1. CuGePSe in R3m, biaxially strained by +0.75% in the (10-10) plane: hybrid DFT (HSE06) calculated E_gap 0.0 eV
2. gold copper indium silicide AuCuIn2Si4 in P3m1: DFT (r2SCAN) calculated density 6.531 g/cm³, mean nearest-neighbor separation 2.559 angstrom, cell parameter a 3.901 angstrom, length of lattice vector c 11.62 angstrom, first-shell ⟨d⟩ at the Si site 2.665 angstrom
3. intermetallic TiAuTl2 in P4/mmm: DFT (r2SCAN) average DOS within approximately ±0.2 eV of the Fermi level 0.556 states/eV per atom, average v_F 4.286 10⁵ m/s
4. Ga8N4As3Sb in P3m1: DFT (PBEsol) atomic volume 17 Å³/atom